Computed values

[RPBE] Be at the Σ3 (112)[1-10] symmetric tilt grain boundary of bcc Mo, one impurity atom per 0.73 nm² (remark: the same calculation in r2SCAN missed its lab check): minimum segregation energy over all sites, relative to a substitutional site in bulk Mo (negative if bound) = -0.14 eV